First-principles data

Formula	System	Theory	Remark	Result
a-InGaZnO4	O atom (bonded to 1 In and 3 Ga; to 1 In and 2 Ga without the defect; 3.41 Å from the defect) at an O vacancy (charge 0; the missing O was bonded to 1 In, 1 Ga and 2 Zn; nearest metals In at 1.7 Å, Ga at 1.7 Å, Zn at 2.4 Å, Zn at 2.8 Å and In at 3.6 Å)	r2SCAN meta-GGA	not checked against measurements; a learned potential made the glass; with the core hole its sign may differ	O 1s BE shift (initial state only) vs. mean O BE of the defect-free film -0.12 eV; initial-state O 1s core-level binding energy shift relative to the same atom in the defect-free structure 0.04 eV
CHCHCHCHCH adsorbed on Cu(111)	-	rev-vdW-DF2	-	d_min(C–Cu), adsorbate C to surface Cu 1.98 angstrom; d_min(H–Cu), adsorbate H to surface Cu 1.84 angstrom; maximum C-C bond length within the adsorbate 1.44 angstrom
the reaction CH3* → CH2* + H* on Al/Rh-terminated RhAl(110)	-	harmonic transition-state theory on RPBE//rev-vdW-DF2	-	log10(k_1/s⁻¹), forward step, T = 200 °C 6.5; log10(k_1/s⁻¹), forward step, T = 300 °C 7.7; log10(k_1/s⁻¹), forward step, T = 400 °C 8.5; lg(k_rev/s⁻¹) at 300 °C, site-normalised, unit coverages 9.8
nitrided SiO2 on Si0.75Ge0.25(110) strained to Si	O atom (bonded to 2 Si at 1.62 Å with an angle of 153°; 5.3 Å into the amorphous SiO2 from the interface) in a stack	PBEsol ΔSCF on HSE06 geometries	atoms' shifts narrowly missed their lab check; one small model of the interface	O 1s BE shift (reference: mean peak position inside the amorphous SiO2 film) 0.01 eV; initial-state ΔBE(O 1s) vs. mean line in the a-SiO2 interior 0.12 eV; final-state term of ΔE_B(O 1s) relative to the mean line inside the a-SiO2 -0.11 eV
Si(100)-(2×1), with one I on each dimer atom	etch step (*Si)2(*SiI)SiI + I2(g) → (*Si)(*SiI)SiI2 + *SiI (I2 breaking the Si-Si back bond), 1.18 nm² cell	r2SCAN+rVV10	includes the strain of a crowded layer; its k-points omit Γ, so the gap may be too wide	highest occupied level of the slab relative to the vacuum level before reaction -5.53 eV; slab conduction band minimum (CBM) including surface states, relative to vacuum, before reaction -4.13 eV
non-crystalline Si3N4 with 4.3 surface NH2 and 4.3 surface NH per square nanometer	reaction N-H* + MoO2Cl2 → N-MoO2Cl* + HCl at a full inhibitor layer of butanoic acid (bound by nPrCOOH + NH2* → C4H7O2* + NH3; 4.3 per nm²), lateral cell area: 1.16 nm²	rev-vdW-DF2//r2SCAN+rVV10	not checked against measurements; its edge-sharing tetrahedra may be unusually reactive; one patch of a glass that a learned potential made; the slab has a lower form	ΔE‡ relative to the separated reactants 0.71 eV; activation barrier from the adsorbed state 1.46 eV; adsorbed-product state energy with respect to the isolated reactants 0.02 eV; net reaction energy with reactants and products at infinite separation 0.45 eV
gas-phase reaction SbF2 → SbF + F	-	a collision-limit estimate on CCSD(T)//PBE0-D3(BJ)	not checked against measurements	maximum possible log10 k∞ at 200 °C, k∞ in s⁻¹ -31.8; maximum possible log10 k∞ at 300 °C, k∞ in s⁻¹ -23.4; maximum possible log10 k∞ at 400 °C, k∞ in s⁻¹ -17.6
gaseous AlCl(PH3)	name: chloro(phosphine)aluminium	r2SCAN-D4//ωB97X-D3(BJ)	not checked against measurements	vertical ionization potential 8.07 eV; adiabatic ionization energy 7.27 eV; adiabatic electron affinity EA_ad 0.53 eV; vertical detachment energy of the anion 0.80 eV
interstitial H in a stack of monoclinic HfO2(010) between Mo(110) electrodes with 5.6 more O per nm²	in m-HfO2, 4.1 Å from the electrode surface plane at interface 1, areal density 9.4×10¹³ cm⁻²	r2SCAN meta-GGA	one site in one model; the defect moves or rebonds away from this site	defect-to-electrode electron transfer (Bader charge analysis) -0.38; Bader effective charge of the H atom (negative = electrons gained) -0.62 e; shortest bond length of the H atom, to Hf 2.1 angstrom
gaseous Rh(SiH3)(CO)2	name: dicarbonyl(silyl)rhodium	binary-encounter-Bethe (BEB) theory on Hartree-Fock orbitals with an ωB97M-V threshold	not checked against measurements; Hartree-Fock's electronic state may differ from DFT's	total ionization cross section at an incident electron energy of 70 eV 14.8 Å²; total ionization cross section at an incident electron energy of 100 eV 14.7 Å²; total ionization cross section at an incident electron energy of 200 eV 12.1 Å²; total ionization cross section at an incident electron energy of 500 eV 7.33 Å²; total ionization cross section at an incident electron energy of 1000 eV 4.50 Å²
aqueous conversion of [Cu(NO2)(H2O)5]⁺ (octahedral, doublet, ligand bound by 1 N) to [Cu(NO2)(H2O)4]⁺ (square pyramidal, doublet, ligand bound by 1 N)	balanced by liquid water; ligand, in any protonation state: nitrite	r2SCAN-D4/SMD//B3LYP-D4 with no outer waters	not checked against measurements	standard Gibbs energy difference (products − reactants) at 25 °C -1.3 kJ mol⁻¹
splitting of Si(OH)2F-OSi(OH)3 (model cluster for SiO2) at its Si–O bond by the OH⁻ anion together with the N(CH3)4⁺ cation in aqueous medium	associative reaction path, 1 M etchant as a preformed complex, 3 added explicit waters	LC-ωPBE-D3(BJ)/SMD//B3LYP-D4	this method missed its lab check	ΔG of the reactant complex vs. separated reactants (25 °C) -44.6 kJ mol⁻¹; G(TS1) − G(separated reactants) for Si–O bond formation with H transfer at 25 °C -6.0 kJ mol⁻¹; ΔG of the adduct intermediate with respect to the separate reactants at 25 °C -41.6 kJ mol⁻¹; relative free energy of TS2 at 25 °C (Si-O cleavage, separated reactants taken as zero) 3.0 kJ mol⁻¹; ΔG of the product complex vs. separated reactants (25 °C) -27.2 kJ mol⁻¹
GaN (gallium nitride)	interstitial N, spin magnetic moments of 2 and 1 μB in charge states +1 and 0, respectively	HSE06 hybrid DFT	such barriers missed their lab check, and real ones can be far lower	Marcus barrier for conduction-band electron capture by the +1 charge state 0.02 eV; activation barrier for capture of a hole at charge 0, Marcus model 0.29 eV
H2O2 + Y(OH)2(OYCl2(H2O))(H2O) → YCl2(OOH)(H2O) + Y(OH)3(H2O) in aqueous solution	solutes in molecular (undissociated) form, 1 M in pure water, implicit solvation only	LC-ωPBE-D3(BJ)/SMD//B3LYP-D4	checked against only a few measurements	G(products) − G(reactants) at 25 °C 34.9 kJ mol⁻¹
aqueous cleavage of the Si-O bond of Si(OH)3-OB(OH)3⁻ (a cluster model of borosilicate glass) by HF with H3O⁺	associative reaction path, 1 M etchant as a preformed complex, 3 added explicit waters	ωB97M-V/SMD//B3LYP-D4	this method missed its lab check; in ωB97M-V/SMD it lies below a neighboring minimum, so is no barrier from that side	relative Gibbs energy of TS2 (hydrogen transfer, 25 °C, separated reactants as zero) -5.1 kJ mol⁻¹; relative Gibbs energy of TS4 (hydrogen transfer, 25 °C, separated reactants taken as zero) -9.0 kJ mol⁻¹
gas-phase dissociation Si(O)HMe → SiHMe + O	-	CCSD(T)//ωB97X-D3(BJ)	not checked against measurements	BDE at 0 K 6.43 eV
romarchite (OSn)	As at an interstitial site	DD-RSH-CAM	a lower state may be missing; this method missed its lab check	maximum stable charge state 0.00 e; lowest stable defect charge state -1 e
hydroxylated α-cristobalite SiO2(101) (single silanols, 4.9 OH/nm²)	surface Si atom (bonded to 3 O, and to Si of the adsorbate; 1.4 Å below the adsorbate-free surface's top heavy atom) beside reacted SiCl2 (turned into Cl2HOSi (with OH from the slab, on Si)), adsorption density 0.61 nm⁻²	r2SCAN ΔSCF on r2SCAN+rVV10 geometries	its lab check passed, but had no case like this; other products may be lower	Si 2p3/2 core-level binding energy (CLBE, from the surface's pre-adsorption vacuum level, aligned to one measured peak) 107.89 eV; Si 2p3/2 relative binding energy (substrate line set to zero) -0.76 eV; ΔBE_initial(Si 2p3/2) vs. substrate peak -0.28 eV; Si 2p3/2 XPS shift due to final-state effects, measured from the substrate's own peak -0.48 eV
clean Ru(0001)	reaction Hf(NEtMe)4 → C12H31HfN4* + H* (by C-H scission; Hf(NEtMe)4 = tetrakis(ethylmethylamido)hafnium) at a full inhibitor layer of ethanol (bound by EtOH → C2H5O* + ½ H2; 5.7 per nm²), 1.57 nm² supercell, gas pressure 10 Pa	transition-state theory on optB88-vdW//r2SCAN+rVV10	not checked against measurements; an unconfirmed saddle; the inhibitors move aside, over an unknown barrier; with estimated vibrations	activation energy of the reaction from the adsorbed state, from the local Arrhenius slope at 250 °C 1.61 eV; base-10 logarithm of the unimolecular rate constant from the adsorbed state in s⁻¹ at 250 °C -5.7; decadic logarithm of the reaction probability per incident molecule at 250 °C -18.2
corundum-type Ga2O3	H at an interstitial site, q = +1	DFT (PBEsol)	-	d(H–Ga) for the 2nd closest Ga atom 2.22 angstrom; H–Ga stretching force constant for the 2nd nearest Ga atom 3.1 eV/Å²; 3rd shortest H–O interatomic distance 2.31 angstrom; H–O stretching force constant for the 3rd nearest O atom -0.4 eV/Å²; 3rd shortest H–Ga interatomic distance 2.41 angstrom; H–Ga stretching force constant for the 3rd nearest Ga atom 2.0 eV/Å²
oxygen in the core of the Σ = 19 (116)[1-10] symmetric tilt CSL boundary in bcc molybdenum	interstitially segregated, 3.27 solute atoms per square nanometre	PBEsol + Landauer transport	the same calculation in r2SCAN missed its lab check on pure metals' clean boundaries; may not be converged	solute contribution to the specific grain boundary resistance 0.187 fΩ m²; area-specific resistance 1.01 fΩ m²; mean electron reflectivity 56.2 %; G/A (Landauer) 0.5582 ×10¹⁵ S/m²
amorphous oxide with a metal composition of In:Ga:Zn = 1:2:1	Zn atom (bonded to 4 O; 3.99 Å from the defect) at an O vacancy (charge 0; the missing O was bonded to 3 Ga; nearest metals Ga at 1.6 Å, Ga at 1.6 Å, Ga at 2.4 Å, Ga at 3.2 Å and Zn at 3.4 Å)	r2SCAN meta-GGA	not checked against measurements; a learned potential made the glass; with the core hole its sign may differ	Zn 1s BE shift (initial state only) vs. mean Zn BE of the defect-free film 0.08 eV; initial-state Zn 1s core-level binding energy shift relative to the same atom in the defect-free structure 0.03 eV
gaseous NiS	name: nickel monosulfide	ωB97M-V//ωB97X-D3(BJ)	-	Ni 3d contribution to the orbital from which the electron is removed in vertical ionisation 77 %; Ni 4s contribution to the orbital from which the electron is removed in vertical ionisation 17 %; S 3p contribution to the orbital from which the electron is removed in vertical ionisation 6 %; r_rms of the orbital vacated on vertical ionisation 1.0 angstrom
Al-substituted rutile TiO2 with interstitial hydrogen (8-f.u. supercell, 2 Al_Ti, 2 H_i)	space group P1, lowest-energy configuration sampled, fully relaxed at zero pressure, a ≤ b in the parent rutile frame	r2SCAN+rVV10	not checked against measurements	lattice parameter a 4.478 angstrom; lattice constant b 4.677 angstrom; cell parameter along the c axis 2.922 angstrom; volume per f.u. 30.58 Å^3; max. cell-angle deviation from 90° 1.8 degrees
RuCp2 adsorbed on Si0.5Ge0.5(100), with OH on each dimer's Si and H on its Ge, on alternate sides of the row	adsorbed without dissociation, 0.82/nm²	r2SCAN+rVV10	one random arrangement of the alloy	net atoms-in-molecules (Bader) charge on the adsorbate 0.05 e; vacuum level shift upon adsorption -0.56 eV
GaAs(110), with one OH on each top Ga and one H on each top As	etch step *Ga + *AsH + HF(g) + HF(g) → *Ga-F + *AsH-H + HF(g) (HF splitting its H-F bond over Ga and AsH, with a second HF as the proton's relay), lateral cell area of 1.35 nm²	HSE06-D3(BJ)//r2SCAN+rVV10	not checked against measurements; a better way to the gas may need less; the surface is metastable, as it has a lower form	max_(i<j) (E_j − E_i) along the reaction path, including desorption 2.85 eV
the gas-phase dissociative electron attachment e⁻ + TiHF2 → TiF2 + H⁻	-	B2GP-PLYP-D3(BJ)//ωB97X-D3(BJ)	not checked against measurements	thermodynamic energy threshold E_thr at 0 K 2.17 eV
zinc-blende BN	P substituting for B, defect charge +1, spin moment 1 μ_B, 1×10²⁰ defects per cm³, phonon-electron scattering not included	r2SCAN + T-matrix and Boltzmann transport	this method missed its lab check on dopants that give free carriers; the defect's scattering is probably a little low; leaves out scattering by the defect's spin or reorientation	phonon thermal conductivity degradation (T = 300 K) 44 %; extra thermal resistivity at T = 300 K 0.98 m K/kW
aqueous conversion of [Al(C4H4O4)(H2O)5]⁺ (octahedral, singlet, ligand bound by 1 carboxyl O) to [Al(C4H4O4)(H2O)4]⁺ (octahedral, singlet, ligand bound by 2 carboxyl O)	balanced by liquid water; ligand, in any protonation state: succinate	r2SCAN-D4/SMD//B3LYP-D4 with no outer waters	not checked against measurements	standard Gibbs energy difference (products − reactants) at 25 °C 11.4 kJ mol⁻¹
interstitially incorporated H close to where the HfO2/SiO2 stack meets a strained Si0.75Ge0.25(001) layer pseudomorphic to Si	depth 0.5 Å in Si0.75Ge0.25 from interface 4 between its lower (001) face and SiO2, coordinated by 1 Si at q = +1, by 1 Si at q = -1	TASK	one site in one model; shallow levels aren't counted	most stable defect charge state with the Fermi energy at the valence-band maximum of Si0.75Ge0.25 1 e; lowest-energy charge state with the Fermi level at the Si0.75Ge0.25 CBM -1 e
polar o-phase (Pca21) HfO2 (111) film with 5 layers of metal ions and vacuum on both sides	polar axis along c, N-for-O substitution on the positive face and H⁺ adsorption on the negative face, 1 of each per 45 Å² cell	r2SCAN+rVV10	not checked against measurements	average M–(μ_2-OH) bond length at the P− surface 2.19 angstrom; avg. Bader partial charge of OH (bound to 2 cations, negative polar surface) -0.70 e
the reaction SiClF* → SiF* + Cl* on Ni/Si-terminated NiSi(010) (axes b < a < c)	-	rev-vdW-DF2	this method missed its lab check; the surface itself rearranges	barrier height from the adsorbed reactant to the transition state 0.41 eV